With r²SCAN, we obtain for the Mössbauer signal from 99Ru nuclei in La2RuIrB2N2 (space group P-4m2) an isomer shift at Ru nuclei with respect to a metallic Ru absorber of -0.10 mm/s, an e²qQ for Ru of 0.97 mm/s, a principal EFG component Vzz at the Ru site of 12.5 ×10²¹ V/m² and an asymmetry parameter of the electric field gradient at Ru of 0.00.